Relaxed structures from a DFT study of S on Te's site at the Zn core of the 30° Shockley partial in ZnTe (F-43m)

They can include metastable forms and reference structures, such as a clean host or a free molecule. Learned potentials proposed many of the starting structures, and made any amorphous part.

The defect in the dipole's cell (STe287Zn288), relaxed in r2SCAN:
576
Lattice="23.1802 -21.2111 1.0321 21.8721 21.2111 -1.1864 0 0 17.2967" pbc="T T T"
Te 11.893 10.108 -0.565
Zn 14.405 10.98 -0.459
Zn 29.381 11.076 -0.532
Te 29.388 13.696 -0.494
Te 16.931 6.584 -0.387
Te 24.449 6.627 -0.35
Zn 19.425 7.467 -0.352
Zn 26.923 7.534 -0.412
Te 19.419 10.121 -0.386
Te 26.899 10.165 -0.433
Zn 21.913 11.012 -0.407
Te 14.421 13.652 -0.445
Te 21.928 13.658 -0.36
Zn 16.936 14.522 -0.371
Zn 24.425 14.566 -0.388
Zn 24.514 3.987 -0.265
Te 24.46 17.207 -0.314
Zn 19.512 18.069 -0.275
Te 22.05 3.082 -0.238
Te 27.238 -0.443 -0.053
Zn 22.233 0.442 -0.065
Zn 29.668 0.512 -0.069
Zn 14.736 0.342 0.002
Te 24.94 -3.973 0.124
Zn 19.899 -3.095 0.11
Te 17.427 -3.983 0.17
Zn 27.43 -3.098 0.154
Te 15.004 -7.514 0.35
Te 30.058 -7.493 0.292
Te 32.581 -3.916 0.283
Zn 32.567 -6.614 0.379
Zn 12.473 -3.078 0.352
Zn 10.013 -6.625 0.586
Te 10 -4.022 0.64
Te 40.168 -4.028 0.739
Zn 35.122 -3.143 0.652
Zn 5.091 -3.088 0.807
Te 35.357 -0.45 0.945
Te 42.819 -0.478 0.897
Te 5.178 -0.442 0.929
Zn 40.363 0.443 0.954
Zn 2.733 0.455 1.026
Te 40.552 3.089 1.175
Zn 5.519 3.97 1.278
Zn 35.687 4.104 1.329
Te 35.671 6.713 1.402
Zn 33.167 0.738 1.541
Zn 8.112 7.461 1.487
Te 10.69 2.972 1.568
Te 33.176 3.296 1.596
Zn 30.649 7.595 1.608
Te 30.642 10.21 1.617
Zn 13.173 3.895 1.723
Te 13.156 6.57 1.677
Te 28.189 6.656 1.747
Te 15.66 10.115 1.723
Zn 25.647 11.045 1.739
Zn 28.154 14.587 1.684
Zn 28.223 4.027 1.823
Te 20.7 6.606 1.823
Zn 15.656 7.449 1.761
Zn 23.183 7.505 1.811
Te 23.158 10.147 1.783
Zn 18.163 10.994 1.777
Te 18.18 13.65 1.796
Te 25.66 13.682 1.765
Zn 20.686 14.535 1.813
Te 18.286 3.07 1.883
Te 25.78 3.095 1.91
Zn 20.764 3.959 1.907
Te 20.733 17.186 1.886
Zn 23.239 18.101 1.862
Zn 11.171 0.3 1.981
Te 23.507 -0.449 2.113
Te 30.967 -0.435 2.123
Zn 18.5 0.429 2.102
Zn 25.966 0.457 2.092
Te 16.053 -0.472 2.171
Te 26.154 -18.106 2.282
Zn 21.188 -17.215 2.309
Te 21.175 -3.977 2.281
Te 28.731 -3.962 2.345
Zn 16.168 -3.106 2.338
Zn 23.656 -3.095 2.27
Te 21.252 -14.569 2.388
Te 28.757 -14.578 2.406
Zn 23.762 -13.682 2.373
Te 23.777 -11.029 2.398
Zn 26.284 -10.157 2.419
Zn 18.778 -10.139 2.431
Te 18.75 -7.502 2.411
Te 26.271 -7.497 2.385
Zn 21.238 -6.621 2.365
Zn 28.775 -6.635 2.439
Zn 31.24 -3.116 2.392
Zn 16.306 -13.644 2.474
Te 31.312 -11.07 2.51
Te 16.28 -11.019 2.509
Zn 13.754 -6.644 2.528
Te 13.716 -4.029 2.482
Zn 33.824 -10.201 2.615
Te 33.829 -7.513 2.563
Zn 11.272 -10.139 2.676
Te 11.264 -7.524 2.72
Zn 36.351 -6.68 2.745
Te 36.397 -4.003 2.814
Zn 8.807 -3.098 2.845
Te 6.304 -3.996 2.945
Zn 38.937 -3.139 2.908
Te 8.86 -0.475 3.083
Te 39.092 -0.473 3.101
Zn 44.069 0.441 3.076
Zn 6.439 0.48 3.084
Zn 36.665 0.505 3.129
Te 1.476 -0.454 3.175
Te 6.778 3.109 3.445
Zn 39.356 4.013 3.351
Te 36.847 3.126 3.462
Zn 9.369 3.917 3.643
Zn 34.422 7.588 3.588
Te 9.357 6.589 3.674
Zn 31.881 4.14 3.779
Te 31.918 6.742 3.757
Zn 11.879 7.434 3.821
Te 11.897 10.119 3.769
Zn 29.383 11.078 3.797
Te 29.388 13.698 3.833
Te 14.509 3.048 3.941
Te 16.935 6.593 3.942
Zn 26.923 7.535 3.913
Te 19.421 10.124 3.949
Te 26.9 10.166 3.895
Zn 14.409 10.985 3.885
Te 14.423 13.656 3.885
Zn 24.425 14.567 3.94
Te 29.484 3.132 3.994
Zn 16.995 3.937 4.027
Te 24.449 6.629 3.978
Zn 19.429 7.472 3.98
Zn 21.916 11.014 3.978
Te 21.928 13.659 3.975
Zn 16.938 14.523 3.963
Te 24.46 17.208 4.009
Te 22.049 3.083 4.085
Zn 24.513 3.989 4.064
Zn 19.513 18.068 4.068
Te 12.356 -0.499 4.31
Te 19.78 -0.454 4.276
Te 27.236 -0.438 4.282
Zn 14.789 0.421 4.322
Zn 22.238 0.443 4.258
Zn 29.668 0.514 4.258
Te 24.939 -3.971 4.45
Zn 19.906 -3.096 4.436
Te 22.403 -18.119 4.461
Zn 24.925 -17.22 4.452
Te 24.999 -14.566 4.531
Te 22.502 -7.499 4.532
Zn 24.998 -6.625 4.536
Te 17.437 -3.99 4.5
Zn 27.428 -3.093 4.481
Te 17.52 -14.562 4.621
Zn 20.023 -13.673 4.558
Zn 27.521 -13.698 4.57
Te 20.024 -11.029 4.587
Te 27.542 -11.034 4.587
Zn 22.524 -10.148 4.559
Te 30.06 -7.502 4.616
Zn 17.491 -6.624 4.578
Te 32.582 -3.917 4.604
Zn 12.456 -3.106 4.634
Zn 30.062 -10.184 4.664
Zn 15.029 -10.145 4.688
Te 15.01 -7.522 4.681
Zn 32.567 -6.616 4.7
Te 12.525 -11.007 4.824
Zn 10.018 -6.642 4.906
Te 10.002 -4.031 4.978
Zn 35.122 -3.144 4.972
Te 40.168 -4.028 5.069
Zn 5.092 -3.09 5.126
Te 42.819 -0.479 5.23
Te 5.185 -0.443 5.237
Te 35.36 -0.452 5.266
Zn 40.363 0.443 5.281
Zn 2.738 0.455 5.345
Zn 10.046 0.301 5.407
Te 40.551 3.089 5.498
Zn 5.534 3.965 5.619
Zn 35.691 4.103 5.652
Te 35.675 6.711 5.725
Te 10.589 2.965 5.811
Zn 8.119 7.443 5.845
Zn 33.169 0.736 5.861
Te 33.18 3.294 5.919
Zn 30.647 7.599 5.936
Te 13.134 6.52 6.003
Te 30.623 10.214 5.959
Zn 28.139 14.58 6.01
Zn 13.139 3.815 6.058
Te 28.186 6.661 6.074
Zn 15.634 7.43 6.089
Zn 23.191 7.507 6.14
Te 15.673 10.102 6.059
Zn 18.189 10.986 6.127
Zn 25.646 11.034 6.068
Te 18.18 13.643 6.129
Te 25.65 13.672 6.093
Te 18.295 3.073 6.212
Zn 20.77 3.966 6.232
Zn 28.22 4.033 6.151
Te 20.705 6.611 6.151
Te 23.159 10.145 6.17
Zn 20.696 14.502 6.162
Te 20.739 17.165 6.222
Zn 23.241 18.097 6.189
Te 25.771 3.119 6.252
Te 23.507 -0.442 6.441
Te 30.97 -0.437 6.446
Zn 18.506 0.43 6.418
Zn 25.961 0.476 6.424
Te 16.059 -0.465 6.487
Te 26.162 -18.107 6.607
Zn 21.186 -17.214 6.632
Te 21.178 -3.973 6.609
Zn 16.155 -3.104 6.649
Zn 23.658 -3.09 6.597
Te 21.251 -14.568 6.711
Te 28.761 -14.583 6.738
Zn 23.76 -13.681 6.695
Te 23.776 -11.029 6.72
Zn 26.283 -10.156 6.741
Te 18.752 -7.5 6.739
Te 26.271 -7.497 6.708
Zn 21.24 -6.618 6.691
Te 28.734 -3.964 6.667
Zn 31.242 -3.117 6.715
Zn 16.309 -13.646 6.799
Te 31.308 -11.081 6.845
Te 16.287 -11.021 6.836
Zn 18.783 -10.137 6.757
Zn 13.749 -6.628 6.844
Zn 28.776 -6.635 6.758
Te 13.7 -4.013 6.799
Zn 33.812 -10.198 6.94
Te 33.824 -7.511 6.888
Zn 11.258 -10.134 7.008
Te 11.26 -7.519 7.051
Zn 36.345 -6.677 7.07
Te 36.393 -4.001 7.138
Zn 8.766 -3.063 7.149
Zn 38.931 -3.136 7.232
Te 6.285 -4.01 7.269
Te 39.088 -0.471 7.426
Zn 6.477 0.388 7.407
Zn 44.079 0.446 7.4
Te 1.485 -0.457 7.498
Te 8.872 -0.51 7.543
Zn 36.662 0.506 7.453
Zn 39.356 4.013 7.676
Te 6.762 3.053 7.782
Te 36.847 3.127 7.787
Zn 34.425 7.586 7.91
Zn 9.354 3.783 7.987
Te 9.364 6.506 8.015
Zn 31.885 4.137 8.1
Te 31.921 6.739 8.078
Zn 11.865 7.421 8.138
Te 11.884 10.108 8.086
Zn 29.342 11.075 8.141
Zn 26.917 7.541 8.236
Zn 14.393 10.982 8.197
Te 14.415 13.654 8.206
Te 29.377 13.693 8.157
Te 14.499 3.011 8.27
Te 29.489 3.13 8.315
Zn 16.974 3.93 8.344
Te 16.936 6.589 8.264
Te 24.43 6.683 8.336
Zn 19.426 7.479 8.307
Te 19.475 10.127 8.301
Te 26.845 10.168 8.255
Te 21.941 13.608 8.326
Zn 16.929 14.526 8.286
Zn 24.416 14.562 8.271
Te 24.458 17.201 8.338
Te 22.052 3.096 8.412
Zn 24.503 4.031 8.409
Zn 19.506 18.079 8.382
Te 12.34 -0.551 8.506
Zn 22.02 10.941 8.463
Te 19.775 -0.444 8.604
Te 27.241 -0.443 8.6
Zn 22.235 0.452 8.585
Zn 29.672 0.512 8.581
Zn 14.737 0.344 8.652
Te 22.404 -18.115 8.783
Zn 24.926 -17.219 8.772
Te 17.429 -3.979 8.82
Te 24.941 -3.971 8.774
Zn 19.901 -3.088 8.76
Zn 27.432 -3.099 8.804
Te 17.522 -14.562 8.946
Te 24.996 -14.565 8.854
Zn 20.025 -13.673 8.883
Zn 27.515 -13.693 8.892
Te 20.027 -11.03 8.912
Te 27.539 -11.03 8.91
Zn 22.527 -10.148 8.883
Te 22.505 -7.499 8.856
Te 30.057 -7.494 8.939
Zn 17.488 -6.614 8.901
Zn 25 -6.626 8.861
Te 32.581 -3.916 8.93
Zn 30.055 -10.171 8.985
Zn 15.032 -10.137 9.008
Te 15.006 -7.513 9
Zn 32.566 -6.614 9.026
Zn 12.471 -3.079 9.002
Te 12.531 -11.008 9.143
Zn 10.006 -6.629 9.237
Te 9.996 -4.025 9.289
Zn 35.121 -3.142 9.298
Te 40.163 -4.024 9.39
Zn 5.089 -3.094 9.458
Te 42.816 -0.471 9.548
Te 35.359 -0.451 9.591
Te 5.178 -0.447 9.578
Zn 40.36 0.447 9.603
Zn 2.734 0.453 9.677
Te 40.551 3.092 9.823
Zn 5.519 3.969 9.927
Zn 35.69 4.103 9.976
Te 35.675 6.712 10.05
Zn 8.11 7.46 10.135
Zn 33.169 0.736 10.188
Te 10.69 2.969 10.217
Te 33.18 3.294 10.244
Te 13.155 6.569 10.325
Zn 30.647 7.59 10.256
Te 30.635 10.206 10.266
Zn 28.119 14.55 10.333
Zn 13.173 3.894 10.371
Te 28.187 6.659 10.394
Zn 15.655 7.452 10.409
Te 15.658 10.117 10.371
S 23.161 10.144 10.432
Zn 18.161 10.99 10.426
Zn 25.423 10.964 10.392
Te 25.618 13.619 10.415
Te 18.179 13.651 10.444
Te 18.309 3.098 10.532
Zn 28.227 4.032 10.471
Te 20.742 6.666 10.471
Zn 23.178 7.741 10.456
Zn 20.689 14.54 10.462
Te 20.73 17.188 10.535
Zn 23.236 18.101 10.511
Zn 11.167 0.295 10.63
Te 25.782 3.105 10.558
Zn 20.79 4.005 10.555
Zn 18.509 0.451 10.75
Zn 25.966 0.464 10.74
Te 16.062 -0.46 10.819
Te 23.509 -0.444 10.761
Te 30.971 -0.437 10.771
Te 26.154 -18.108 10.931
Te 21.177 -3.973 10.929
Zn 23.658 -3.091 10.918
Zn 21.188 -17.213 10.956
Te 21.252 -14.567 11.036
Zn 23.762 -13.682 11.021
Te 23.777 -11.029 11.046
Te 26.272 -7.498 11.033
Zn 21.24 -6.618 11.013
Te 28.734 -3.966 10.993
Zn 16.171 -3.097 10.986
Zn 31.242 -3.118 11.041
Te 28.756 -14.579 11.055
Zn 16.309 -13.644 11.122
Zn 26.284 -10.157 11.068
Zn 18.782 -10.137 11.079
Te 18.752 -7.5 11.059
Zn 28.776 -6.638 11.087
Te 13.719 -4.025 11.13
Te 31.305 -11.071 11.158
Te 16.286 -11.018 11.158
Te 33.824 -7.513 11.212
Zn 13.753 -6.641 11.177
Zn 33.814 -10.2 11.263
Zn 11.267 -10.139 11.323
Te 11.263 -7.524 11.368
Zn 36.344 -6.677 11.394
Te 36.393 -4.001 11.463
Zn 8.793 -3.114 11.494
Te 6.288 -4.025 11.593
Zn 38.93 -3.134 11.556
Te 8.856 -0.488 11.731
Te 39.089 -0.469 11.75
Zn 44.069 0.447 11.725
Zn 6.439 0.476 11.733
Te 1.474 -0.455 11.823
Zn 36.663 0.506 11.777
Zn 39.356 4.015 12
Te 6.778 3.105 12.093
Te 36.847 3.127 12.111
Zn 34.424 7.586 12.234
Zn 9.369 3.915 12.29
Te 9.356 6.587 12.322
Zn 31.884 4.137 12.426
Te 31.921 6.738 12.402
Te 11.889 10.118 12.415
Zn 22.022 10.938 12.404
Zn 29.339 11.073 12.422
Zn 11.877 7.434 12.468
Te 26.842 10.165 12.505
Zn 14.397 10.987 12.525
Te 14.417 13.658 12.53
Te 29.377 13.692 12.479
Te 14.514 3.05 12.588
Te 29.488 3.13 12.639
Te 16.939 6.598 12.588
Te 24.428 6.679 12.586
Zn 19.429 7.484 12.619
Zn 26.916 7.537 12.563
Te 19.474 10.131 12.56
Te 21.942 13.605 12.585
Zn 16.931 14.527 12.603
Zn 24.415 14.562 12.578
Te 22.051 3.095 12.732
Zn 16.999 3.942 12.674
Zn 24.502 4.027 12.688
Te 24.457 17.202 12.654
Zn 19.506 18.08 12.708
Te 19.782 -0.447 12.923
Te 27.24 -0.444 12.923
Zn 22.241 0.452 12.905
Zn 29.671 0.512 12.905
Te 12.355 -0.499 12.957
Zn 14.789 0.423 12.969
Te 22.404 -18.114 13.109
Zn 24.926 -17.219 13.1
Te 17.439 -3.986 13.147
Te 24.94 -3.971 13.097
Zn 19.907 -3.09 13.083
Zn 27.43 -3.098 13.128
Te 24.999 -14.565 13.18
Zn 20.024 -13.672 13.207
Zn 27.521 -13.698 13.219
Te 20.025 -11.029 13.236
Te 27.541 -11.034 13.236
Zn 22.525 -10.148 13.207
Te 22.503 -7.499 13.18
Zn 17.492 -6.621 13.225
Zn 24.999 -6.625 13.184
Te 17.521 -14.56 13.27
Zn 30.06 -10.184 13.315
Zn 15.032 -10.144 13.333
Te 15.011 -7.521 13.328
Te 30.059 -7.503 13.266
Te 32.581 -3.918 13.254
Zn 12.452 -3.107 13.281
Zn 32.566 -6.617 13.35
Te 12.529 -11.008 13.466
Zn 10.01 -6.647 13.552
Te 9.998 -4.036 13.626
Zn 35.12 -3.143 13.622
Te 40.164 -4.024 13.714
Zn 5.089 -3.097 13.772
Te 35.359 -0.451 13.916
Te 42.815 -0.471 13.876
Te 5.184 -0.449 13.884
Zn 40.359 0.448 13.93
Zn 2.739 0.455 13.992
Zn 10.044 0.296 14.053
Te 40.549 3.092 14.148
Zn 5.534 3.965 14.267
Zn 35.69 4.103 14.301
Te 35.674 6.712 14.374
Zn 33.169 0.736 14.512
Te 10.589 2.962 14.458
Zn 8.119 7.443 14.494
Te 33.179 3.294 14.569
Te 13.133 6.52 14.649
Zn 30.645 7.596 14.577
Te 30.619 10.212 14.572
Zn 13.138 3.814 14.704
Te 28.185 6.658 14.716
Zn 15.633 7.43 14.734
Te 15.672 10.102 14.685
Te 23.158 10.143 14.695
Zn 18.188 10.986 14.726
Zn 25.645 11.034 14.707
Te 25.65 13.672 14.734
Zn 28.138 14.579 14.66
Zn 28.22 4.029 14.793
Te 20.705 6.611 14.792
Zn 23.192 7.505 14.779
Te 18.181 13.644 14.761
Zn 20.697 14.503 14.76
Te 20.738 17.165 14.847
Zn 23.24 18.097 14.833
Te 18.295 3.072 14.86
Te 25.771 3.113 14.866
Zn 20.77 3.966 14.883
Te 16.058 -0.465 15.134
Te 23.507 -0.444 15.085
Te 30.97 -0.437 15.095
Zn 18.506 0.429 15.067
Zn 25.961 0.471 15.058
Zn 23.658 -3.092 15.243
Te 26.163 -18.107 15.255
Zn 21.186 -17.213 15.281
Zn 23.76 -13.681 15.344
Zn 21.24 -6.619 15.338
Te 21.178 -3.974 15.255
Te 28.734 -3.965 15.315
Zn 16.154 -3.104 15.296
Te 21.251 -14.567 15.36
Te 28.761 -14.583 15.386
Zn 16.308 -13.646 15.448
Te 23.776 -11.029 15.369
Zn 26.283 -10.156 15.39
Zn 18.782 -10.138 15.405
Te 18.752 -7.501 15.386
Te 26.271 -7.497 15.356
Zn 28.776 -6.636 15.408
Te 13.699 -4.013 15.445
Zn 31.242 -3.118 15.365
Te 31.308 -11.081 15.495
Te 16.286 -11.02 15.484
Te 33.824 -7.512 15.537
Zn 13.747 -6.628 15.49
Zn 33.813 -10.198 15.59
Zn 11.255 -10.136 15.642
Te 11.259 -7.52 15.695
Zn 36.345 -6.677 15.719
Te 36.392 -4.001 15.788
Zn 8.765 -3.064 15.797
Te 6.285 -4.01 15.917
Zn 38.93 -3.135 15.881
Zn 44.078 0.446 16.047
Te 1.484 -0.457 16.144
Te 39.087 -0.47 16.075
Zn 6.476 0.389 16.053
Zn 36.661 0.506 16.103
Te 8.87 -0.511 16.191
Zn 39.355 4.013 16.326
Te 6.763 3.054 16.429
Te 36.846 3.127 16.437
Zn 9.355 3.784 16.634
Zn 34.422 7.587 16.557
Zn 31.88 4.139 16.748
Te 9.366 6.507 16.663
Te 31.917 6.741 16.724
Zn 11.867 7.421 16.785
Te 14.494 3.009 16.917
Te 29.484 3.13 16.961
Zn 16.968 3.924 16.99
Te 12.339 -0.55 17.152
Te 19.772 -0.453 17.251
Te 22.405 -18.115 17.432
Zn 24.926 -17.218 17.42
Te 24.997 -14.564 17.502
Zn 20.024 -13.674 17.532
Zn 27.516 -13.693 17.54
Zn 22.525 -10.149 17.532
Te 22.504 -7.5 17.504
Zn 17.486 -6.618 17.549
Zn 24.999 -6.627 17.509
Te 17.521 -14.562 17.595
Te 20.025 -11.031 17.561
Te 27.54 -11.029 17.559
Zn 30.057 -10.17 17.635
Zn 15.026 -10.139 17.654
Te 12.523 -11.007 17.784
